Calculated properties

crystal	symmetry	method	density of states N(E) averaged over approximately E_F ± 0.4 eV [states/eV per atom]
trigonal ordered Hf₀.₅Zr₁.₅MoN₃	P-3m1	DFT (r2SCAN)	0.397